First-principles data

Formula  Space group  Method  E_form [eV per atom]
LaNb8O14  Pbam  r2SCAN  -2.8
Mg2 Mo1 O4  Fd-3m  r2SCAN+U  -2.5
Al1 Cu2 La1 Se4  P3121  r2SCAN  -1.1
Lu1 Pt5 Si1  P4/mmm  r2SCAN  -1.0
RbRh4Ge3  P4/mmm  r2SCAN+rVV10  -0.4
Ag1 Bi4 S7  P-3m1  r2SCAN+rVV10  -0.3
Pt3 Re1  R-3m  r2SCAN  -0.1
O128 V2 W31 Zr15  R3  r2SCAN  -2.6